First-principles data

| compound | symmetry | system | theory | volume [Å³/atom] |
|---|---|---|---|---|
| hexagonal CsHf₃Sb₅ | P6/mmm, no. 191 | - | r2SCAN meta-GGA | 32.2 |
| hexagonal TiBe₂ | P6/mmm, no. 191 | spin polarization neglected | r2SCAN meta-GGA | 11.4 |
| cubic Sc₃TiRu₄ | Im3̄m, no. 229 | - | r2SCAN meta-GGA | 15.8 |
| 2H-MoSe₂ | - | - | r²SCAN+D4 | 21.1 |